compound  case  method  remark  result
OH-terminated m-HfO$_{2}$(001) (7.6 bridging OH nm⁻²)  surface O atom (bonded to H and 2 Hf, and to Al of the adsorbate; 0.1 Å above the adsorbate-free surface's top heavy atom) beside the adsorbed product of the step O-H* + AlMe2Cl → O-AlMeCl* + CH4, θ = 0.95 nm⁻²  PBEsol ΔSCF on r²SCAN+rVV10 geometries  its lab check passed, but had no case like this; the product may have lower forms  core-level O 1s binding energy (from the vacuum level of the adsorbate-free surface, calibrated to one measured line) 537.36 eV; core-level O 1s binding-energy shift (relative to the substrate's own line) 1.95 eV
TiN(111)/o-Hf$_{0.5}$Zr$_{0.5}$O$_{2}$/TiN(111) capacitor with 5.6 excess O atoms/nm²  O atom (bonded to 2 Hf at 2.10 to 2.29 Å and 3 Ti at 2.14 to 2.40 Å; 3.3 Å from the defect's centre; 1.5 Å outside the electrode's outer plane that the polarization points towards) at F on O's site (3.8 Å into the orthorhombic Hf0.5Zr0.5O2 from the electrode's outer plane that the polarization points towards) in a stack  PBEsol ΔSCF on r²SCAN geometries  atoms' shifts narrowly missed their lab check; one small model of the interface; the oxide has a head-to-head domain wall; the oxide's binding energies are probably too high  core-level O 1s binding energy (from the Fermi level, calibrated to one measured line) 531.98 eV